(110)-oriented intermetallic MnAl$_{12}$ surface (Im$\bar{3}$), outermost layer Al, subsurface 2 Al
functional: DFT (r2SCAN)
outer atoms move out from slab middle (Al): 0.03 Å

MgZnTeSe (R3m), Zn vacancy
functional: r2SCAN+rVV10 with HSE06 band edges
remark: further charges may be stable
transition level above valence band (-1/-2): 1.14 eV
transition level below conduction band (-1/-2): 1.40 eV

titanium rhodium silicide TiRhSi (Pnma), (100) slab, outermost layer Ti, subsurface Rh
functional: DFT (r2SCAN)
work function: 3.35 eV

calcium ferrite-type MgAl2O4 (Pnma), Be on Al's site, site 4c at 0.09 0.25 0.9
functional: r2SCAN with HSE06 band edges
remark: further charges may be stable
emission width at 300 K (electron capture at charge 0): 0.90 eV